Simulation summary

1. RuK4O4 (I4/m, tetragonal): r²SCAN with the gap of HSE06, with independent particles k_film(365 nm) 0.05, index of refraction of the film at 365 nm 2.38
2. Zr2CN (R-3m, rhombohedral): r²SCAN, with independent particles k_film(365 nm) 1.30, index of refraction of the film at 365 nm 2.78
3. MgRh3O6 (P2/m): r²SCAN, with independent particles k_film(365 nm) 1.62, index of refraction of the film at 365 nm 2.97
4. Ir3RuO8 (Immm, orthorhombic): r²SCAN, with independent particles k_film(365 nm) 1.00, index of refraction of the film at 365 nm 2.75
5. PbHgRh3S2 (R-3m, rhombohedral): r²SCAN, with independent particles k_film(365 nm) 2.02, index of refraction of the film at 365 nm 2.58
6. HfLa6O12 (R-3, rhombohedral): r²SCAN, with independent particles k_film(365 nm) 0.00, index of refraction of the film at 365 nm 1.94
7. pyrophanite (manganese(II) titanate): r²SCAN+U with the gap of HSE06, with independent particles k_film(365 nm) 0.03, index of refraction of the film at 365 nm 2.80
8. HfCuGeAs (P4/nmm): r²SCAN, with independent particles k_film(365 nm) 2.36, index of refraction of the film at 365 nm 3.28
9. Ag2Ta4O11 (R-3c): r²SCAN with the gap of HSE06, with independent particles k_film(365 nm) 0.00, index of refraction of the film at 365 nm 2.42
10. CdI2-type zirconium ditelluride: r²SCAN+D4, with independent particles k_film(365 nm) 1.11, index of refraction of the film at 365 nm 3.05
11. Ta2NiSe7 (C2/m): r²SCAN+rVV10, with independent particles k_film(365 nm) 1.59, index of refraction of the film at 365 nm 2.64
12. SnVRh2 (I4/mmm, tetragonal): r²SCAN, with independent particles k_film(365 nm) 3.23, index of refraction of the film at 365 nm 2.86
13. Ga3Pd2La (P6/mmm, hexagonal): r²SCAN, with independent particles k_film(365 nm) 2.02, index of refraction of the film at 365 nm 2.20
14. PbSe2 (lead diselenide) (P-3m1, trigonal): r²SCAN, with independent particles k_film(365 nm) 1.95, index of refraction of the film at 365 nm 1.70
15. FeSbO4 (Cmmm): r²SCAN+U with the gap of HSE06, with independent particles k_film(365 nm) 0.01, index of refraction of the film at 365 nm 2.43
16. InHf4N3 (P63/mmc): r²SCAN, with independent particles k_film(365 nm) 2.32, index of refraction of the film at 365 nm 1.63
17. chalcopyrite silver aluminium telluride: r²SCAN with the gap of HSE06, with independent particles k_film(365 nm) 0.89, index of refraction of the film at 365 nm 3.75
18. TaZrB4 (P6/mmm, hexagonal): r²SCAN, with independent particles k_film(365 nm) 2.32, index of refraction of the film at 365 nm 2.54
19. Mg2Si (magnesium silicide) (Fm-3m, cubic): r²SCAN+rVV10 with the gap of HSE06, with independent particles k_film(365 nm) 5.03, index of refraction of the film at 365 nm 4.16
20. HfZnGa (P-6m2): r²SCAN, with independent particles k_film(365 nm) 2.54, index of refraction of the film at 365 nm 3.50
21. A15 CoV3: r²SCAN, with independent particles k_film(365 nm) 3.22, index of refraction of the film at 365 nm 2.59
22. double perovskite MoLa2LiO6: r²SCAN+U with the gap of HSE06, with independent particles k_film(365 nm) 0.01, index of refraction of the film at 365 nm 2.59
23. V3ErBa2O11 (P2_1/c, monoclinic): r²SCAN+U with the gap of HSE06, with independent particles k_film(365 nm) 0.00, index of refraction of the film at 365 nm 2.11
24. Cd6SnO8 (Fm-3m): r²SCAN with the gap of HSE06, with independent particles k_film(365 nm) 0.31, index of refraction of the film at 365 nm 2.42
25. Cu6LaSi2 (P4/mmm, tetragonal): r²SCAN, with independent particles k_film(365 nm) 2.40, index of refraction of the film at 365 nm 1.83
26. ZnY2S4 (Pnma, orthorhombic): r²SCAN with the gap of HSE06, with independent particles k_film(365 nm) 0.00, index of refraction of the film at 365 nm 2.71
27. Ag2TeO3 (silver tellurite) (P2_1/c, monoclinic): r²SCAN with the gap of HSE06, with independent particles k_film(365 nm) 0.01, index of refraction of the film at 365 nm 2.59
28. wolframite-type manganese molybdate: r²SCAN with the gap of HSE06, with independent particles k_film(365 nm) 1.40, index of refraction of the film at 365 nm 2.44
29. GaPd2Te (P2_1/c, monoclinic): r²SCAN+rVV10, with independent particles k_film(365 nm) 2.46, index of refraction of the film at 365 nm 2.29
30. HfGeSe (P4/nmm, tetragonal): r²SCAN, with independent particles k_film(365 nm) 2.02, index of refraction of the film at 365 nm 3.57
31. BiAg3Te3 (R-3, rhombohedral): r²SCAN with the gap of HSE06, with independent particles k_film(365 nm) 3.20, index of refraction of the film at 365 nm 1.81
32. OsSm6O12 (R-3, rhombohedral): r²SCAN with the gap of HSE06, with independent particles k_film(365 nm) 0.35, index of refraction of the film at 365 nm 2.42